CuY₅S₄ (space group C2/m) / DFT-r2SCAN / stiffness coefficient c11 139 GPa / stiffness coefficient c12 71.8 GPa / stiffness coefficient c13 48.7 GPa / stiffness coefficient c22 156 GPa / stiffness coefficient c23 39.8 GPa / stiffness coefficient c33 160 GPa
C13H15ClN4O3 (space group P1) / r2SCAN+rVV10 shifted to the HSE06 gap / threshold energy for direct absorption of 1 per micrometer 4.62 eV / calculated energy difference ΔE (absorption onset minus band gap) 0.05 eV / threshold energy for direct absorption of 10 per micrometer 4.95 eV / α_direct at λ = 589 nm 0.00 per μm / ideal solar conversion efficiency of a 0.5 micron thick PV cell without phonon-assisted absorption 0.0 %
Sn₆AuAg₃ (space group P2₁/c) / DFT-r2SCAN / avg. Bader charge (Ag) -0.27 e / avg. Bader charge (Au) -0.86 e / avg. Bader charge (Sn) 0.28 e
hexagonal RbZnF3 (space group P63/mmc) / DFT-r2SCAN / conduction-band effective mass 0.48 m0